Computed values

| Compound | Symmetry | Theory | Result |
|---|---|---|---|
| Br4NaTl | Cmcm | r2SCAN+rVV10 | distance to the next valence band 0.00 eV |
| C11H12N2O3S | P-1 | HSE06 | calculated least direct gap 3.99 eV; calculated band gap with spin-orbit coupling 3.96 eV |